Simulation summary

According to HSE06 on r²SCAN geometries, In2O3 (space group Ia-3) (bixbyite-type structure, in shear on (011) along [1-11], other stresses relaxed) (remark: on a coarse k-mesh that may miss the band edges) has an Eg at σ_max(r2SCAN) of 2.08 eV.
According to r2SCAN meta-GGA, ZrO2 (zirconium oxide) (space group Pca2_1) (polar orthorhombic, axes b < c < a, uniaxial tension along [001], other stresses relaxed) (remark: on a coarse k-mesh that may miss the band edges) has an Eg at σ_max(r2SCAN) of 4.04 eV.
At the r2SCAN meta-GGA level, (110) cleavage of SrTiO3 (strontium titanium oxide) (space group Pm-3m) (cubic perovskite, a cut that splits one atomic plane's atoms between the two sides, O outermost on both sides) (remark: in r2SCAN the structure is unstable, or nearly so, even before it's strained; this cut was chosen for its relaxed work, and a flat one may break fewer bonds; on a k-mesh that may miss the band edges) shows a calculated band-gap energy at an unrelaxed cleavage opening of 1.05 Å of 1.59 eV, a calculated band-gap energy at an unrelaxed cleavage opening of 1.4 Å of 1.47 eV, a calculated band-gap energy at an unrelaxed cleavage opening of 1.9 Å of 1.34 eV, a calculated band-gap energy at an unrelaxed cleavage opening of 2.6 Å of 1.27 eV and a calculated band-gap energy at an unrelaxed cleavage opening of 3.6 Å of 1.25 eV.
According to HSE06 on r²SCAN geometries, ZnSe (zinc selenide) (space group F-43m) (pure shear stress on the (111) plane in the [1-10] direction) (remark: on a coarse k-mesh that may miss the band edges) has an Eg at σ_max(r2SCAN) of 1.65 eV.